At the rev-vdW-DF2//r2SCAN+rVV10 level, the reaction C5H9O2* → C4H9* + CO2 at a full inhibitor layer of pivalic acid (bound by tBuCOOH → C5H9O2* + ½ H2; 3.9 per nm²) on bare TiN(100) (1.78 nm² cell) (remark: r2SCAN+rVV10 missed its lab check on layers' densities and losses; the path was followed in a higher electronic state) shows a reaction energy (to the adsorbed products) of 2.41 eV and a desorption energy of the gaseous product of 0.16 eV. According to transition-state theory on r2SCAN+rVV10, the reaction O-H* + MoO2Cl2 → O-MoO2Cl* + HCl at a full inhibitor layer of (dimethylamino)dimethyl(octyl)silane (bound by SiMe2(nOct)(NMe2) + H* → SiC10H23* + C2H7N; 2.7 per nm²) on amorphous Al2O3 surface with an OH density of 7.2 nm⁻² (surface cell area 1.11 nm², p = 10 Pa) (remark: not checked against measurements; an unconfirmed saddle; one patch of a glass that a learned potential made; the slab has a lower form; with estimated vibrations) has a log10 of the net rate per site in s⁻¹, ignoring competing reactions (250 °C) of -8.2, a log10 of the net rate per site in s⁻¹, ignoring competing reactions (400 °C) of -6.8 and a log10 of the net rate per site in s⁻¹, ignoring competing reactions (550 °C) of -5.8. At the transition-state theory on rev-vdW-DF2//r2SCAN+rVV10 level, the reaction Ru(EtCp)2 → C14H17Ru* + H* (by C-H scission, and then H2O leaves to the gas; Ru(EtCp)2 = bis(ethylcyclopentadienyl)ruthenium) at a full inhibitor layer of (dimethylamino)trimethylsilane (bound by SiMe3(NMe2) + H* → SiC3H9* + C2H7N; 2.8 per nm²), less one molecule per cell, on model of the native oxide film on cobalt, wurtzite CoO(0001) with bridging OH at a surface density of 5.7 nm⁻² (surface cell area 1.40 nm², p = 10 Pa) (remark: not checked against measurements; this method nearly closes the oxide's gap; with estimated vibrations) shows a Arrhenius activation energy of the reaction from the adsorbed state (250 °C) of 0.76 eV, a log10 of the rate constant of the reaction from the adsorbed state in s⁻¹ (250 °C) of 5.3, a log10 of the reverse rate constant in s⁻¹ (250 °C) of 11.7 and a log10 of the reaction probability per collision (250 °C) of -6.0. According to transition-state theory on r2SCAN+rVV10, aniline adsorbed on pristine Si–Co–Si trilayer-terminated CoSi2(111) (simulation cell cross-section 1.10 nm²) (remark: not checked against measurements) has a Arrhenius activation energy of molecular desorption (250 °C) of 1.17 eV, a log10 of the prefactor of molecular desorption in s⁻¹ (250 °C) of 17.8, a log10 of the rate constant of molecular desorption in s⁻¹ (150 °C) of 3.9, a log10 of the rate constant of molecular desorption in s⁻¹ (250 °C) of 6.5, a log10 of the rate constant of molecular desorption in s⁻¹ (350 °C) of 8.3 and a log10 of the rate constant of molecular desorption in s⁻¹ (450 °C) of 9.6. According to transition-state theory on r2SCAN+rVV10, MoCl5 adsorbed on a full inhibitor layer of FC6H4NH2 (bound by FC6H4NH2 → C6H5NF* + ½ H2; 2.7 per nm²), less one molecule per cell, on clean W(110) (simulation cell cross-section 1.48 nm²) (remark: not checked against measurements; with estimated vibrations) has a Arrhenius activation energy of molecular desorption (400 °C) of 5.14 eV, a log10 of the prefactor of molecular desorption in s⁻¹ (400 °C) of 18.7, a log10 of the rate constant of molecular desorption in s⁻¹ (250 °C) of -30.9, a log10 of the rate constant of molecular desorption in s⁻¹ (400 °C) of -19.8 and a log10 of the rate constant of molecular desorption in s⁻¹ (550 °C) of -12.8. According to rev-vdW-DF2//r2SCAN+rVV10, H2O adsorbed on a full inhibitor layer of diethyl sulfide (bound by Et2S → C2H5S* + C2H5*; 2.5 per nm²) on clean Ru(0001) (simulation cell cross-section 1.57 nm²) (remark: r2SCAN+rVV10 missed its lab check on layers' densities and losses; the reference surface relaxed to a lower form) has a molecular adsorption energy (negative if bound) of -0.35 eV. According to transition-state theory on rev-vdW-DF2//r2SCAN+rVV10 (no better than guessing on published processes), the initial uptake of MoOCl4 with no inhibitor on Mo(110) (clean) vs. a-SiO2 (4.1 F per nm²) (precursor pressure at the surface 10 Pa) (remark: this method missed its lab check on sticking probabilities; first steps on ideal surfaces, not a film's selectivity; one patch of a glass that a learned potential made; the limits are for a further step that takes 1 s or no time; the slab has a lower form; this approach missed its lab check on selectivity; uptake on Mo(110) may be too high; uptake on fluorinated SiO2 is rough) has a lower limit of log10 of the uptake rate on Mo(110) over that on fluorinated SiO2 (250 °C) of 11.9, a lower limit of log10 of the uptake rate on Mo(110) over that on fluorinated SiO2 (400 °C) of 10.3, a lower limit of log10 of the uptake rate on Mo(110) over that on fluorinated SiO2 (550 °C) of 9.2, a upper limit of log10 of the uptake rate on Mo(110) over that on fluorinated SiO2 (250 °C) of 15.0, a upper limit of log10 of the uptake rate on Mo(110) over that on fluorinated SiO2 (400 °C) of 15.6 and a upper limit of log10 of the uptake rate on Mo(110) over that on fluorinated SiO2 (550 °C) of 16.0. According to transition-state theory on optB88-vdW//r2SCAN+rVV10, the reaction C2H2N3* + H2 → triazole + H* at a full inhibitor layer of 1,2,4-triazole (bound by triazole → C2H2N3* + ½ H2; 5.4 per nm²) on clean Cu(111) (surface cell area 1.48 nm², p = 10 Pa) (remark: r2SCAN+rVV10 missed its lab check on layers' densities and losses; with estimated vibrations) has a Arrhenius activation energy of desorption of the gaseous product (250 °C) of 0.49 eV and a log10 of the rate constant of desorption of the gaseous product in s⁻¹ (250 °C) of 12.5. According to transition-state theory on rev-vdW-DF2//r2SCAN+rVV10, the reaction Mo(C6H6)* + H2 → MoH(C6H6)* + H* (with that H on an atom that held the fragment) on amorphous WO3 with 4.1 OH per nm² (a model of tungsten's native oxide), carrying the product of Mo(C6H6)2 → Mo(C6H6)* + C6H6 (surface cell area 1.46 nm², p = 10 Pa) (remark: not checked against measurements; a higher saddle may lie on the way; a lower path may exist; a spin crossing wasn't calculated; its electronic state is in doubt; one patch of a glass that a learned potential made; the precursor's own reaction is doubtful; with estimated vibrations) has a log10 of the rate constant of the reaction from the adsorbed state in s⁻¹ (250 °C) of 5.7. At the r2SCAN+rVV10 level, the reaction O-H* + Hf(MeCp)2Me(OMe) → O-Hf(MeCp)2(OMe)* + CH4 (Hf(MeCp)2Me(OMe) = methoxo(methyl)bis(methylcyclopentadienyl)hafnium) on NH2/OH/NH-terminated amorphous Si2N2O (1.7, 3.4 and 3.4 groups/nm², respectively) (simulation cell cross-section 1.18 nm²) (remark: not checked against measurements; its edge-sharing tetrahedra may be unusually reactive; one patch of a glass that a learned potential made; the slab has a lower form) shows a reaction energy (from the separated reactants to the adsorbed products) of -2.47 eV, a reaction energy (from the separated reactants to the separated products) of -2.27 eV, a reaction energy (from the separated reactants to the separated products, with the surface annealed) of -2.46 eV and a desorption energy of the gaseous product of 0.20 eV. According to transition-state theory on optB88-vdW//r2SCAN+rVV10, the reaction O-H* + Mo(cht)(CO)3 → O-Mo(CO)3(cht·H)* (Mo(cht)(CO)3 = tricarbonyl(cycloheptatriene)molybdenum) on hydroxylated monoclinic ZrO2(-111), with 4.5 bridging OH per nm² (1.33 nm² cell, gas at 10 Pa) (remark: r2SCAN+rVV10 missed its lab check on sticking probabilities; a lower, reacted state exists; includes a rearrangement of the surface) has a Arrhenius activation energy of the reaction from the adsorbed state (250 °C) of 0.49 eV, a log10 of the rate constant of the reaction from the adsorbed state in s⁻¹ (250 °C) of 7.5 and a log10 of the forward rate per site in s⁻¹, ignoring the reverse reaction (250 °C) of 2.6. According to optB88-vdW//r2SCAN+rVV10, the reaction Mo(NtBu)2(NMe2)* + H2 → MoH(NtBu)(NHtBu)(NMe2)* on amorphous Ta2O5 at a coverage of 4.7 OH/nm² after conversion of one O-H* site to O-Mo(NᵗBu)₂(NMe₂)* by Mo(NᵗBu)₂(NMe₂)₂ with release of HNMe₂ (simulation cell cross-section 1.27 nm²) (remark: not checked against measurements; one patch of a glass that a learned potential made; the reference surface relaxed to a lower form; the slab has a lower form) has an activation barrier (from the adsorbed state) of 1.51 eV, a transition-state energy (relative to the separated reactants) of 1.43 eV and a reaction energy (from the separated reactants to the adsorbed products) of -0.07 eV.